Calculations on Ba2CaWO6 (#87) with r²SCAN yield a valence-band hole effective mass within the ab plane of 3.4 m_0 and a c-axis hole mass m_h,c of 2.6 m_0.